DFT results

formula & space group & system & measured & method & remark & result \\
\hline
ordered Hg0.5Cd0.5S & Pmn21, No. 31 & (010) surface, terminated by CdS over CdS, from the bulk band edges & - & r2SCAN+rVV10 & - & electron affinity χ 5.5 eV \\
corundum Al2O3 & - & vacancy-assisted diffusion of substitutional C on O sites, net charge 0 & - & CCSD(T) embedded in RPA+ & this method missed its lab check & 3D migration barrier 2.99 eV \\
K3 Pa1 S6 Sn2 & C2/m, No. 12 & Zr on the Pa site & - & r2SCAN+rVV10 with HSE06 band edges & - & (1−/0) acceptor level above the valence band 0.02 eV; (1−/0) acceptor level below the conduction band 2.04 eV \\
cuprite Cu2O & - & Ag hopping between interstitial positions, net charge 0, unpaired electrons: 1 & - & DFT (r2SCAN) & The search reached its limit of time before it had tried every likely hop, so a lower path is likelier than usual; The lowest form's or the saddle's largest moves, in the smaller cell and then in HSE06, add up to over 0.8 Å, so HSE06's value is less sure & 3D migration barrier 0.36 eV \\
Bi1 Ga1 O6 Te1 & P312, No. 149 & Bi antisite on the Ga site, in the growth environment that most promotes this defect & - & r2SCAN with HSE06 band edges & further charges may be stable & defect formation energy with E_F halfway between the VBM and CBM 1.97 eV \\
Ni1 O8 Se2 Sr1 & R-3, No. 148 & (10-14) surface, terminated by O over O and O & - & r2SCAN+U & - & sphere-integrated magnetic moment of the topmost nickel atoms 1.70 μB \\
zinc-blende InP & F-43m & (100) surface, ending in half a plane of In over P, from the bulk band edges & ionisation energy = 5.65 eV ((100) face, cleaned and annealed surface, UV photoemission) & hybrid DFT (HSE06) & - & ionization potential (IP) 5.1 eV \\
Bi1 Ca1 O6 Sr1 Y1 & P-1, No. 2 & - & - & DFT (r2SCAN) & - & E_form -2.7 eV/atom \\
Cu2SiS3 & Cmc21 & interstitial Si & - & r2SCAN with HSE06 band edges & - & number of unpaired spins in charge state +2 0.00; number of unpaired spins in charge state 0 0.00; number of unpaired spins in charge state -1 1; number of unpaired spins in charge state -2 0.00 \\
4H-SiC & - & defect pair of B on the C site and Mg on the Si site & - & hybrid DFT (HSE06) & B_C–Mg_Si can rearrange into a lower defect & (2−/1−) double acceptor level above the valence band 1.87 eV; (2−/1−) double acceptor level below the conduction band 1.27 eV; (3−/2−) triple acceptor level above the valence band 3.05 eV; (3−/2−) triple acceptor level below the conduction band 0.09 eV \\
In2 Mg5 & Ibam, No. 72 & (010) surface, terminated by half a plane of Mg over Mg and In & - & DFT (r2SCAN) & - & outward relaxation of surface Mg atoms relative to the slab center -0.20 Å \\
chalcopyrite AgAlSe2 & I-42d, No. 122 & neutral Ag vacancy, silver chemical potential at its upper limit & - & DFT (r2SCAN) & - & energy of formation 0.9 eV \\